First-principles data

Task: estimate the r²SCAN result for the (11-20) surface of KICl2 (P63/mmc) (5.0 Å film).
Answer: theoretical bandgap 2.77 eV

Q: What does r²SCAN give for a Zn$_5$PdPt$_4$(110) slab (P4/mmm, No. 123) (film 4.0 angstroms in thickness)?
A: The electronic DOS in a window of about ±0.2 eV centered on the Fermi energy is 0.316 states/eV per atom.

Q: What does r²SCAN give for the point defect $\mathrm{In_{Sn}}$ in SnNbTi$_2$ (Fm$\bar{3}$m, No. 225) (1 of 8 replaced)?
A: The lattice parameter along the a axis is 6.577 Å, the mean dopant–neighbour distance over the 8 closest atoms is 2.843 Å and the per-atom volume change ΔV/V$_0$ is 0.130 %.

Q: What does r²SCAN give for a ZnAg$_4$Sc$_5$(110) slab (P4/mmm, No. 123) (film 7.2 angstroms in thickness)?
A: The E$_{surf}$ is 1.31 J/m2.

Task: estimate the r2SCAN+SOC result for ZnCu$_{14}$Au (Amm2, No. 38).
Answer: electronic DOS in a window of about ±0.4 eV centered on the Fermi energy 0.285 states/eV per atom

Task: estimate the GGA-PBEsol result for ordered BeSn$_{0.5}$Ge$_{0.5}$P$_2$ (I$\bar{4}$, No. 82).
Answer: Debye temperature from elastic wave velocities 485.0 K

Q: What does r2SCAN+rVV10 give for the point defect $\mathrm{Ni_{Ag}}$ (site 3 of 5) in In$_3$Ag$_5$ (P3m1, No. 156) (1 of 20 replaced) (remark: doubtful: it includes the strain energy of another functional's geometry)?
A: The substitution energy E$_{sub}$ is 1.18 eV.

Q: What does GGA-PBEsol give for a GaB$_2$P$_3$(100) slab (Imm2, No. 44) (film 6.7 angstroms in thickness)?
A: The E$_{surf}$ is 1.27 J/m2.

Task: estimate the GGA-PBEsol result for a neutral In vacancy (site 2 of 2) in Ag15In4Sb (P4/mmm) (40-atom cell).
Answer: electronic DOS in a window of about ±0.4 eV centered on the Fermi energy 0.295 states/eV per atom

Task: estimate the GGA-PBEsol result for RhNaRb$_2$Cl$_6$ (P$\bar{3}$m1, No. 164).
Answer: heat of formation -1.49 eV per atom

Task: estimate the r²SCAN result for the point defect $\mathrm{V_{Ga}}^{0}$ (site 1 of 4) in Ga$_6$N$_5$P (R3, No. 146) (24-atom host supercell).
Answer: max. displacement of host atoms 1.954 Å

Q: What does GGA-PBEsol give for a CoFe$_2$Mn(110) slab (Pmm2, No. 25) (film 7.9 angstroms in thickness)?
A: The electronic DOS in a window of about ±0.2 eV centered on the Fermi energy is 1.219 states/eV per atom, the spin polarization around the Fermi energy is 11.60 % and the maximum site-projected spin moment is 3.386 Bohr magnetons.

Q: What does rVV10 give for a sheet of BiCaBS$_4$ (C2/m, No. 12) (1-layer slab) (remark: doubtful)?
A: The hole effective mass m$_h$* harmonically averaged over directions is 0.580 m_e.

Task: estimate the TM result for the point defect $\mathrm{Hg_{Au}}$ (next to 2 Au and 4 Pt) in Au$_5$Pt$_5$Ba$_2$ (Pmmm, No. 47) (dopant: Hg, 10%).
Answer: electronic DOS in a window of about ±0.4 eV centered on the Fermi energy 0.441 states/eV per atom

Task: estimate the r²SCAN result for the point defect $\mathrm{Mn_{Cr}}$ (site 2 of 2) in Cr$_2$CaSe$_4$ (P2/m, No. 10) (1 of 8 replaced).
Answer: theoretical largest spacing between adjacent energy levels near the Fermi level 0.435 eV and theoretical electronic gap between occupied and empty levels 0.000 eV

Task: estimate the r²SCAN result for Al$_{11}$Ti$_5$ (Pmm2, No. 25).
Answer: heat of formation -0.20 eV per atom

Q: What does r²SCAN give for PdPtBa$_2$ (P2$_1$/m, No. 11)?
A: The lattice parameter along the a axis is 6.229 Å, the b-axis length is 4.678 Å, the crystallographic density D$_x$ is 7.977 g/cm3, the average nearest-neighbor distance ⟨d$_{NN}$⟩ is 3.055 Å, the β (conventional cell) is 110.7 degrees and the shortest nearest-neighbor distance is 2.852 Å.

Task: estimate the rVV10 result for PtTeSe$_2$S$_2$ (P1, No. 1).
Answer: theoretical bandgap 0.00 eV

Task: estimate the RS-DDH result for Zn$_2$SrF$_6$ (C2/m, No. 12).
Answer: theoretical largest spacing between adjacent energy levels near the Fermi level 9.867 eV and theoretical electronic gap between occupied and empty levels 9.867 eV

Task: estimate the PET-OMat-S (machine-learned potential) result for the point defect $\mathrm{Rh_{Ni}}^{0}$ in Ni$_2$PtRhGe$_2$ (P4mm, No. 99) (vs. pure elements, 24 atoms/cell).
Answer: E$_{form}$ 0.33 eV

Q: What does TPSS give for the point defect $\mathrm{Te_{Ru}}$ in FeSi-type ruthenium monosilicide (P2$_1$3, No. 198) (1 of 16 replaced) (remark: doubtful: the moment doesn't fit the electron count, so bands are partly filled on this k-mesh)?
A: The net spin magnetic moment per cell is 0.967 Bohr magnetons and the maximum site-projected spin moment is 0.093 Bohr magnetons.

Q: What does r²SCAN give for In$_6$Ti$_5$ (C2/m, No. 12)?
A: The electronic DOS in a window of about ±0.4 eV centered on the Fermi energy is 0.749 states/eV per atom.

Task: estimate the HSE result for a RhRu$_4$Ti$_5$(110) slab (P4/mmm, No. 123) (film 6.5 angstroms in thickness).
Answer: theoretical bandgap 0.00 eV

Q: What does r²SCAN give for Nb$_2$VAlO$_8$ (Cm, No. 8) (remark: doubtful)?
A: The m$_e$* is 5.00 m_e.